Task: estimate the PBE0-D4//rev-vdW-DF2 result for solid Ga(C5H7O3)3 (C5H7O3 has SMILES COC(=O)C=C(C)[O-]) (molecular crystal, space group P-1, Z = 2 in the primitive cell, hypothetical structure based on the Al analogue) (remark: the same calculation in rev-vdW-DF2 missed its lab check on differences between like compounds; melting and decomposition are ignored; this method overstates metal-organics' vapor pressures, on average over tenfold; a very soft mode may overstate the entropy and pressure).
Answer: log10 VP (Pa, 25 °C) -2.1, log10 VP (Pa, 75 °C) 1.1, log10 VP (Pa, 125 °C) 3.5, log10 VP (Pa, 175 °C) 5.3 and temperature at which the vapour pressure of the solid reaches 1 Torr 368 K

Task: estimate the ωB97M-V/C-PCM//B3LYP-D4 result for the aqueous cleavage of the Ge-Ge bond of Ge(OGeH3)2(GeH3)-GeH3 (a cluster model of germanium under its native oxide) by F⁻ (1 M etchant, +3 explicit H2O, direct reaction, no adduct formed) (remark: this method missed its lab check).
Answer: free energy of the pre-reaction complex with respect to the isolated reactants at 25 °C 42.8 kJ/mol, free energy of the first intermediate with respect to the isolated reactants, bond cleaved and a new group attached to the central atom, 25 °C 97.4 kJ/mol, relative free energy of the bond-cleaved second intermediate bearing a new group on its center (25 °C, sum of isolated reactants set to zero) 93.2 kJ/mol, ΔG(separated reactants → H-transfer TS3) at 25 °C 98.9 kJ/mol and ΔG_PC relative to isolated reactants (T = 25 °C) 12.5 kJ/mol

Task: estimate the CCSD(T)//ωB97X-D3(BJ) result for the gas-phase abstraction SiH3N(CH3)2 + CF3 → SiH3N(CH2)(CH3) + CHF3.
Answer: enthalpy change from reactants to products at 298 K -63.3 kJ/mol

Q: What does HSE06-D3(BJ)//r²SCAN+rVV10 give for the reaction O-SiHCl2* + OH → O-SiCl2* + H2O (hydrogen abstraction by a radical; following O-H* + SiHCl3 → O-SiHCl2* + HCl; the grafted Si is bonded to one O of the surface) on low-cristobalite SiO2(101) carrying 4.9 single (Q³) SiOH groups per 100 Å² (A_cell = 1.63 nm²)?
A: The calculated pre-reaction bandgap of the thin slab with surface states included is 7.79 eV, the slab HOMO energy vs. vacuum before reaction is -9.00 eV, the energy of the slab's lowest unoccupied state relative to the vacuum level before reaction is -1.21 eV, the calculated band gap of the thin slab after the reaction step (surface states included, any gas-phase product removed) is 3.08 eV, the E_HOMO − E_vac of the slab after the reaction step with any gaseous product removed is -6.79 eV and the energy of the slab's lowest unoccupied state relative to the vacuum level after reaction and removal of any gas-phase product is -3.71 eV.

Task: estimate the r²SCAN+rVV10 result for GaMe3 adsorbed on GaN(0001), with three Cl for every four top Ga atoms (coverage 0.95 per nm², reacted: split into GaC2H6Cl (with Cl from the surface, unbound) and CH3 (on Ga), 1 Ga-C bond opened) (remark: not checked against measurements; the slab has an unscreened polarization field; other products may be lower).
Answer: reactive chemisorption energy, gas-phase reference (negative = exothermic) -0.85 eV

Task: estimate the DFT-r2SCAN result for the (0001) TiB2 surface [P6/mmm] (AlB2 structure, slab thickness 16.1 Å, relaxed in a 1×1 cell, interlayer spacing 1.61 Å at the cut, Ti and B terminations on opposite surfaces, Ti-terminated side, B at a depth of 1.52 Å from the outermost atom) (remark: r2SCAN probably overstates the clean faces' magnetism).
Answer: atomic displacement along the outward surface normal from the bulk-truncated position 0.02 Å, lateral displacement relative to the bulk-terminated position 0.00 Å, QTAIM atomic charge -0.87 e, nearest-neighbour B-B distance 1.746 Å and on-site magnetic moment m 0.01 Bohr magnetons

Task: estimate the DFT-r2SCAN result for AlP [F-43m] (tensile loading in the [100] direction, uniaxial stress state) (remark: not checked against measurements; approximate; only a few wavevectors were tested).
Answer: σ_true at first loss of stability (by phonon softening) 33.2 GPa and tensile ε_eng at instability onset 30.9 %

Q: What does binary-encounter-Bethe (BEB) theory on G0W0 levels//ωB97X-D3(BJ) give for gaseous MoI4 (name: molybdenum tetraiodide) (remark: not checked against measurements)?
A: The total electron ionization cross section at 70 eV is 27.2 Å², the total electron ionization cross section at 100 eV is 24.9 Å², the total electron ionization cross section at 200 eV is 18.1 Å², the total electron ionization cross section at 500 eV is 10.0 Å² and the total electron ionization cross section at 1000 eV is 5.91 Å².

Q: What does optB88-vdW//rev-vdW-DF2 give for breakdown of CH3OH already adsorbed on Hf/N-terminated HfN(100) into CH3* and OH* (remark: not checked against measurements)?
A: The energy of reaction with all species adsorbed separately is -2.21 eV.

Task: estimate the DD-r²SCAN result for Zn_Si–Ge_Si in diamond cubic Si (N↑ − N↓ equivalent to 2 μB at q = 0 and 1 μB at q = -1) (remark: the spin is unsure).
Answer: mass-weighted structural difference ΔQ = (Σ m_i ΔR_i²)^½ between charge states 0 and -1 1.24 amu^½ Å and maximum ionic displacement between the 0 and -1 charge states 0.08 Å

Task: estimate the PW6B95-D3(BJ)//ωB97X-D3(BJ) result for the formation of Ti(N(CH3)2)3(SiHCl2) and HN(CH3)2 from Ti(N(CH3)2)4 and SiH2Cl2 in the gas phase (remark: not checked against measurements; part of the path wasn't followed, so the barrier may be higher).
Answer: enthalpy change at 298 K from the separated reactants to the singlet activated complex of step 1 of 2 55.7 kJ/mol

Task: estimate the r²SCAN ΔSCF on r²SCAN+rVV10 geometries result for an O atom (in C5H7O2; bonded to C, and to C of the surface) of reacted acetylacetone (enol) (split into C5H7O2 (on C) and H (on C)) on bare diamond(100), with symmetric dimers (2×1) (coverage 0.99 per nm²) (remark: not checked against measurements; other products may be lower).
Answer: O 1s binding energy shift relative to O bonded to C in gas-phase acetylacetone 0.72 eV, initial-state part of the O 1s shift (relative to O bonded to C in gaseous Hacac) 1.95 eV and O 1s CLS, final-state (screening) term, relative to O bonded to C in gaseous Hacac -1.23 eV

Q: What does rev-vdW-DF2//r²SCAN+rVV10 give for the reaction O-H* + BCl3 → O-BCl2* + HCl (first ligand exchange) on hydroxylated monoclinic HfO2(-111), with 2.3 terminal OH, 2.3 bridging OH and 2.3 H2O per nm² (1.31 nm² cell) (remark: not checked against measurements)?
A: The net energy change from isolated reactants to isolated products at the most favorable site examined is -1.50 eV.

Q: What does RPBE ΔSCF on r²SCAN+rVV10 geometries give for a C atom (bonded to O and Co; one of 2 alike) of intact adsorbed Co(CO)3(NO) on Ir(111) with a quarter monolayer of O adsorbed at fcc hollows in a (2×2) pattern (at a coverage of 0.98/nm²) (remark: its lab check passed, but had no case like this; partly dissociated, with a bond stretched by over 18%; at best metastable, as a reacted form is lower)?
A: The C 1s core-level binding energy (CLBE, Fermi-level reference, aligned to one measured peak) is 285.87 eV.

Q: What does r²SCAN+rVV10 give for W on Rh(111)-supported pseudomorphic bilayer Ir (one adatom) (remark: not checked against measurements; the program warned about an electronic state; the slab's magnetism may be an artefact; the added element's arrangement is assumed)?
A: The E_d (hopping, easiest direction) is 0.647 eV.

Q: What does r²SCAN+rVV10 give for the ligand transfer F* + BBr3 → Br* + BFBr2, which hands Br to a top Zr atom (originally bonded to 6 F) on (-111) face of β-ZrF4 (1.80 nm² slab cell) (remark: this method missed its lab check on barriers)?
A: The activation energy from the adsorbed state is 0.45 eV, the E_TS relative to the separated reactants is -0.11 eV, the barrier for the reverse step, starting from the adsorbed products is 0.82 eV and the overall activation barrier including product desorption (maximum energy increase from any state to a subsequent one) is 0.50 eV.

Task: estimate the transition-state theory on RPBE with r²SCAN+rVV10's prefactor result for a single Sn adatom at a B step (with a triangular microfacet) of Au(111) (remark: the same calculation in r2SCAN+rVV10 missed its lab check on barriers).
Answer: hopping rate per path for step descent at 25 °C 940000 s⁻¹, hopping rate per path for step descent at 100 °C 1.7e+07 s⁻¹, hopping rate per path for step descent at 250 °C 4.5e+08 s⁻¹ and hopping rate per path for step descent at 400 °C 2.8e+09 s⁻¹

Q: What does r²SCAN+rVV10//rev-vdW-DF2 give for the surface step Al(CH3)* + H* → Al* + CH4* on a RuAl(110) surface terminated by both Al and Ru (remark: this method puts whole depositions too far uphill; the slab's lower magnetic state isn't used)?
A: The energy of reaction with all species adsorbed separately is 0.70 eV.

Q: What does r²SCAN+rVV10//rev-vdW-DF2 give for MoO2I2 adsorbed on Mo(321) precovered with 5.4 Si per nm² (1.11 nm² cell) (remark: the same calculation in rev-vdW-DF2 missed its lab check on clean surfaces; it may split as it lands)?
A: The binding energy to the surface (negative if bound) is -4.97 eV.

Q: What does LC-ωPBE-D3(BJ)/SMD//B3LYP-D4 give for the aqueous cleavage of the Ge-Ge bond of GeH(GeH3)2-GeH3 (a cluster model of germanium) by water (helped by H3PO4) (3 further explicit waters, etchant at 1 mol/L, direct path with no adduct) (remark: this method missed its lab check; the change with temperature is unreliable; rough, as its top isn't a saddle; ωB97M-V's barriers for Ge and SiGe are far above those from measured etch rates)?
A: The common logarithm of the transition-state theory (TST) rate per bond per second in 1 molar etchant at 80 °C is -17.9 and the common logarithm of the transition-state theory (TST) rate per bond per second in 1 molar etchant at 160 °C is -13.8.

Q: What does DFT-r2SCAN give for an extra Ir atom in amorphous Sc2O3 (charge +2, mean over cells' lowest sites) (remark: a learned potential made the glass)?
A: The Bader effective charge of Ir, positive for electron loss is 0.82 e and the net spin moment is 1 Bohr magnetons.

Q: What does ωB97X-D3(BJ) give for the reactant complex of the gas-phase reaction MoCp2 + Si(OH)2(OSiH3)2 → MoH(OSi(OH)(OSiH3)2)Cp2 (triplet; second reactant: a molecular model of a geminal silanol; surface modeled: silica)?
A: The distance between the H and O atoms whose bond is broken in the reaction is 0.97 Å, the Mayer bond order of the H–O bond broken in the reaction is 0.88, the molybdenum–hydrogen distance for the bond that the reaction forms is 2.67 Å, the MBO(Mo–H) for the bond formed during the reaction is 0.05, the molybdenum–oxygen distance for the bond that the reaction forms is 3.62 Å and the MBO(Mo–O) for the bond formed during the reaction is 0.00.

Q: What does r²SCAN+rVV10 give for the etch step *Zr + *OH + HF(g) + HF(g) → *Zr-F + HF(g) + H2O(g) (HF turning OH into H2O, with a second HF as the proton's relay) on monoclinic ZrO2(-111), hydroxylated, with 2.3 terminal and 2.3 μ-OH and 2.3 H2O per nm² (A_cell = 1.33 nm²) (remark: not checked against measurements)?
A: The energy of co-adsorption of both molecules prior to reaction (exothermic negative) is -1.29 eV and the energy of the separated products relative to the separated reactants is -0.51 eV.

Q: What does DFT-HSE06 give for Li_Zn–Ga_Zn in ZnGaInO4 [P2/m] (Ga and Zn ordered in rows, charge +1, spin 1/2, about C1 symmetry, nucleus: Ga with 5 O at 1.87 to 2.12 Å, 1.92 Å from the atom with the most spin) (remark: the isotropic part lacks core polarization)?
A: The principal value of A(⁶⁹Ga) closest to zero is -79.5 MHz, the middle principal value of A(⁶⁹Ga) by magnitude is -81.1 MHz and the principal value of A(⁶⁹Ga) with the greatest magnitude is -83.9 MHz.